First-principles data

Calculations on the recoil ejection of O from the surface of rearranged form of bare monoclinic HfO2(001) (kick along the outward normal to the O atom, which has 2 O-Hf bonds to the surface and is outermost, 1.06 nm² cell at 0 K, one trajectory after a recoil of 10.43 eV) with r2SCAN molecular dynamics yield a greatest force pulling the O back of 6.44 eV/Å, a rise of the O at the greatest force of 0.89 Å, an angle of its flight from the normal (as the O comes clear) of 21 degrees, a kinetic energy of its lateral motion (as the O comes clear) of 0.09 eV, a kinetic energy of the slab (as the O comes clear) of 0.16 eV and a largest displacement in the slab (as the O comes clear) of 0.20 Å.

Calculations on the recoil ejection of O from the surface of initially bare TiN(100), then modified (N replaced by 2 O: 1.4 per nm²) (kick along the outward normal to the O atom, which has 1 O-Ti bond to the surface and is outermost, 0.71 nm² cell at 0 K, one trajectory after a recoil of 8.362 eV) with r2SCAN molecular dynamics yield a greatest force pulling the O back of 6.39 eV/Å, a rise of the O at the greatest force of 0.44 Å, an angle of its flight from the normal (as the O comes clear) of 4 degrees, a kinetic energy of its lateral motion (as the O comes clear) of 0.00 eV, a kinetic energy of the slab (as the O comes clear) of 0.29 eV and a largest displacement in the slab (as the O comes clear) of 0.30 Å.